We ran GFN1-xTB (tight binding) on MoNb7 (space group P4/mmm) ((110) in-plane biaxial strain of +0.75%) and found that its strain energy per atom is 1.211 meV per atom and its ⟨σ_∥⟩ (tension positive) is 1.224 GPa.